Calculated properties

r2SCAN molecular dynamics predicts that the recoil ejection of H from the surface of Si(111) surface capped with one H per outermost atom and then modified by adding HF at an areal density of 2.6 nm⁻² (3.88 eV primary knock-on atom H, 1.44 Å deeper than the outermost atom, 1 H–Si bond to the slab, directed along the normal toward vacuum, 1.15 nm² cell, 0 K, one simulation) has a normal kinetic energy of the H atom at 2.07 fs of 2.82 eV, a normal kinetic energy of the H atom at 4.73 fs of 1.36 eV, a normal kinetic energy of the H atom at 8.63 fs of 0.59 eV and a normal kinetic energy of the H atom at 14.07 fs of 0.29 eV.